| Crystal | Case | Method | Remark | r(H-Ga) at the TS, bond formed [angstrom] | r(Si-F) at the TS, bond formed [angstrom] | Interatomic Si-H distance in the activated complex (bond cleaved by the reaction) [angstrom] | F-Ga distance at the transition state, a bond that the reaction breaks, shorter of two [angstrom] | r‡(F-Ga), longer of two cleaved bonds [angstrom] | Minimum possible magnitude of the TS imaginary frequency [1/cm] |
|---|---|---|---|---|---|---|---|---|---|
| F-terminated β-Ga2O3(010) (11.6 F/nm²) | ligand transfer F* + SiHCl(CH3)2 → H* + SiFCl(CH3)2, which hands H to a top Ga atom (originally bonded to 3 F and 2 O), lateral cell area of 1.37 nm² | r2SCAN+rVV10 | the surface is metastable, as it has a lower form | 1.59 | 2.00 | 1.74 | 1.84 | 2.90 | 84 |